Simulation summary

Crystal  Space group  Case  Method  Result
spinel CuHf2S4  -  -  DFT-r2SCAN  mean atomic volume 19.6 Å³/atom
MnPdPtAl  F-43m  -  DFT-r2SCAN  elastic tensor component C11 178 GPa; elastic tensor component C12 170 GPa; elastic tensor component C44 89.1 GPa
CsAlH2  Cmcm  -  DFT-r2SCAN  minimum Al–H interatomic distance 1.67 Å; minimum Cs–H interatomic distance 3.02 Å
La2Cr3Si4  P21/c  -  DFT-r2SCAN  mean Bader basin volume V_Bader of La 23.2 Å3; mean Bader basin volume V_Bader of Cr 14.1 Å3; mean Bader basin volume V_Bader of Si 23.5 Å3
TlCm5Se8  I-4  -  r2SCAN+rVV10  abs(ms) on Cm (SOC) 6.60 μ_B; total spin magnetic moment with spin-orbit coupling 6.84 μB per formula unit
VFeIrGa  F-43m  -  DFT-r2SCAN  number of 3d electrons per vanadium atom in filled states 3.8; EF-referenced center of mass of the occupied V 3d partial DOS -2.57 eV; number of 3d electrons per iron atom in filled states 6.8; EF-referenced center of mass of the occupied Fe 3d partial DOS -2.32 eV; number of 5d electrons per iridium atom in filled states 8.0; EF-referenced center of mass of the occupied Ir 5d partial DOS -3.77 eV
LaRuIn  C2/m  99Ru Mössbauer effect  DFT-r2SCAN  Ru IS vs. Ru metal -0.46 mm/s; Ru quadrupole interaction eQV_zz 1.29 mm/s; Ru-site Vzz 16.6 ×10²¹ V/m²; Ru quadrupolar asymmetry parameter ηQ 0.69
C11H10Br2O3  P21  -  r2SCAN+rVV10  mean Bader basin volume V_Bader of C 8.2 Å3; mean Bader basin volume V_Bader of H 6.0 Å3; mean Bader basin volume V_Bader of O 16.3 Å3; mean Bader basin volume V_Bader of Br 32.5 Å3